Formula  Symmetry  Case  Functional  Ionization energy [eV]
rhombohedral CdCl₂  R3̄m  2D sheet, 1 layer  r2SCAN+D3(BJ)  8.36